Simulation summary

Within DFT-PBEsol, Ag3Ga2AlSe6 (space group I-4, tetragonal) is found to have an orientationally averaged effective hole mass (harmonic average) of 0.178 m_0.
An isolated sheet of CaSb2F12 (space group P-1, triclinic) (2-layer-thick film) was studied in r2SCAN+D3(BJ), where its ionization potential (IP) equals 11.32 eV.
An isolated sheet of Ag2WSe4 (space group I-42m, tetragonal) (1-layer-thick film) was studied in HISS, where its EA equals 3.76 eV.
Cs2TeCl4Br2(100) surface (space group I4/mmm, tetragonal) (t_film = 11.3 Å) was studied in DFT-HSE06, where its ionization potential (IP) equals 6.76 eV.